Calculated properties

Ga2PdNiTi2Li2 (space group P-4m2) / DFT (r2SCAN) / distance to the next valence band 0.27 eV
NiPt2Cu (space group R-3m) / DFT (r2SCAN) / plasma frequency 6.92 eV / rms Fermi velocity 5.86 ×10⁵ m/s / resistivity times mean free path 7.39 ×10⁻¹⁶ Ω m² / lowest plasma frequency 4.97 eV / highest plasma frequency 7.71 eV / resistivity times mean free path along best axis 6.18 ×10⁻¹⁶ Ω m²
In2IrLa5 (space group Pbam) / DFT (r2SCAN) / plasma frequency 2.00 eV / rms Fermi velocity 2.31 ×10⁵ m/s / resistivity times mean free path 30.1 ×10⁻¹⁶ Ω m² / lowest plasma frequency 1.97 eV / highest plasma frequency 2.06 eV / resistivity times mean free path along best axis 27.5 ×10⁻¹⁶ Ω m²
Mg6ZnAl2 (space group P-62m) / DFT (r2SCAN) / resistivity times mean free path along worst axis 12.3 ×10⁻¹⁶ Ω m²
CmHP4O12 (space group P-1) / DFT (r2SCAN) / net moment 7 μB per formula unit / magnetisation 0.35 T
MnHf2Mg (space group P4/mmm) / DFT (r2SCAN) / magnetic moment 0.00 μB per atom
C13H22SSi2 (space group P-1) / r2SCAN+rVV10 shifted to the HSE06 gap / refractive index at long wavelengths 1.77 / electronic permittivity 3.13 / refractive index at 589 nm 1.87 / birefringence at long wavelengths 0.457 / birefringence at 589 nm 0.650 / onset of direct absorption at 1 per μm 2.95 eV
PuP2IO8 (space group C2/m) / r2SCAN+U / nearest neighbours (P–O) 1.52 Å / nearest neighbours (I–O) 2.08 Å / nearest neighbours (Pu–O) 2.22 Å
Ni2VP3 (space group Pmc21) / DFT (r2SCAN) / states at the Fermi level 0.44 per eV per atom
Zr3Co2Ge4 (space group C2/m) / DFT (r2SCAN) / shear modulus 77.6 GPa / Young's modulus 197 GPa / Poisson ratio 0.27 / density 7.66 g/cm³ / hydrostatic bulk modulus 144 GPa / universal anisotropy index 0.47
Ga9Co3Dy2 (space group Cmcm) / DFT (r2SCAN) / mean Bader charge (Dy) 1.47 e / mean Bader charge (Co) -0.55 e / mean Bader charge (Ga) -0.14 e
SnS2 (space group R-3m) / r2SCAN+rVV10 / formation energy -0.50 eV per atom; vs experiment: SnS2 (hexagonal, P-3m1): formation enthalpy = -153.6 kJ/mol (298.15 K)
Co3Tm2Si5 (space group C2/c) / DFT (r2SCAN) / formation energy -0.73 eV per atom
C4H10O2SSn (space group Pnma), 119Sn Mössbauer spectrum / r2SCAN+rVV10 / isomer shift against CaSnO3 or SnO2 (Sn) 1.37 mm/s / quadrupole splitting (Sn) 3.65 mm/s / field gradient Vzz (Sn) -39.7 ×10²¹ V/m² / field gradient's asymmetry (Sn) 0.84
Al2InZnY4 (space group R-3m) / DFT (r2SCAN) / calculated band gap 0.00 eV
Zr2Pt3Si4 (space group Cmce) / DFT (r2SCAN) / states at Fermi level with spin-orbit coupling 0.33 per eV per atom / cohesive energy with spin-orbit coupling 5.91 eV/atom